Simulation summary

formula  system  theory  remark  initial-state contribution to the Hf 4f7/2 core-level shift relative to Hf bonded to 4 Cl in gas-phase HfCl$_{4}$ [eV]
β-Si3N4(0001) with 6.0 Si-H and 6.0 NH per nm²  Hf atom (bonded to H and 4 Cl) of intact adsorbed HfCl4, adsorbed at a surface density of 0.67 × 10¹⁴ per cm²  r²SCAN ΔSCF on r²SCAN+rVV10 geometries  not checked against measurements; less sure for a transition metal in a compound  -0.48